Task: estimate the r²SCAN result for Sc5P4O (space group No. 79).
Answer: P-site V_zz 0.71 ×10²¹ V/m², P quadrupolar asymmetry parameter η_Q 0.16, O-site V_zz -2.93 ×10²¹ V/m², O quadrupolar asymmetry parameter η_Q 0.00, O quadrupolar coupling constant C_Q (absolute value) 1.82 MHz and maximum oxygen nuclear quadrupole resonance (NQR) frequency 0.545 MHz

Task: estimate the r²SCAN result for BaRh4S8 (space group C2/m).
Answer: electron effective mass m_n* (density of states) 1.9 m0, effective DOS N_c (T = 300 K) 6.8e+19 cm⁻³, gap to the next-higher conduction band 0.26 eV, m_h 2.1 m0, m*_DOS,h 2.4 m0 and effective density of states in the valence band at 300 K 9.1e+19 cm⁻³